Computed values

At the DFT-r2SCAN level, the Σ3 (77-5)/(-1 -1 11)[1-10] asymmetric tilt boundary in a diamond-cubic Si bicrystal (remark: a lower structure may exist; may depend on the cell's size) shows a nearest-neighbour Si–Si distance of 2.29 Å.
At the PBEsol ΔSCF on r2SCAN+rVV10 geometries level, a C atom (in C2H5O; bonded to 3 H and C) of reacted EtOH (split into C2H5O (on Hf) and H (on O)) on pristine (001) facet of m-HfO2 (0.95 nm⁻² coverage) (remark: its lab check passed, but had no case like this; the surface is metastable, as it has a lower form; other products may be lower) shows a C 1s binding energy (referenced to the vacuum level of the adsorbate-free surface, calibrated to one measured line) of 290.28 eV.
At the RPBE//rev-vdW-DF2 level, Si2H6* + F* → SiH3SiH2* + HF* on Si-terminated C54-TiSi2(111) (remark: not checked against measurements) shows a reaction energy for separately adsorbed reactants and products of 0.73 eV.
At the optB86b-vdW on r2SCAN geometries level, Cu diffusion via vacancies in Rh in Fm-3m (substitutional on the Rh site, paired with V_Rh) (remark: not checked against measurements) shows an activation energy for migration in three dimensions of 1.67 eV, an E_saddle,max (solute hops) − E_min (solute–vacancy pair) of 0.93 eV and a vacancy–solute binding energy, positive for attraction of 0.04 eV.
According to r2SCAN+rVV10, SiH3Cl adsorbed on bare anatase TiO2(101) (coverage 0.86 per nm², intact) (remark: at best metastable, as a reacted form is lower in r2SCAN+rVV10) has a surface distortion energy of 0.04 eV, a deformation energy of the adsorbate of 0.01 eV, an interaction energy of the deformed adsorbate and surface of -0.62 eV, a non-local dispersion part of the adsorption energy of -0.25 eV, a change in zero-point energy upon adsorption of 0.03 eV and a harmonic wavenumber of the highest-frequency adsorbate mode of 2293 cm-1.
According to rev-vdW-DF2//r2SCAN+rVV10, the reaction [C2H3O2]* + Mo(MeCp)(CO)2(NO) → [C2H3O2]Mo(MeCp)(CO)(NO)* + CO (Mo(MeCp)(CO)2(NO) = dicarbonyl(methylcyclopentadienyl)(nitrosyl)molybdenum) at a full inhibitor layer of acetic acid (bound by AcOH + NH2* → C2H3O2* + NH3; 4.3 per nm²) on a-Si3N4 slab terminated by NH2 (4.3 nm⁻²) and NH (4.3 nm⁻²) (simulation cell cross-section 1.16 nm²) (remark: not checked against measurements; an unconfirmed saddle; its edge-sharing tetrahedra may be unusually reactive; one patch of a glass that a learned potential made; the slab has a lower form) has a transition-state energy relative to the separated reactants of 1.16 eV and a reaction barrier from the adsorbed state of 1.91 eV.
At the DFT-PBEsol level, antipolar orthorhombic (Pbca) ZrO2 doped with 18.8 cat.% Sm, charge-compensated by oxygen vacancies on 4.69% of the O sites (0 GPa, Zr26Sm6O61 quasirandom supercell, single configuration) (remark: not checked against measurements; a more distorted form of the stress-free antipolar phase is lower) shows a minimum pseudocubic lattice parameter of 5.123 Å, a length of the middle pseudocubic axis of 5.154 Å and a longest pseudocubic axis of 5.271 Å.
According to DFT-HSE06, a Mo atom occupying an Al lattice site in zinc-blende AlP has a most positive thermodynamically stable charge state of 1 e and a lowest stable charge state q of -1 e.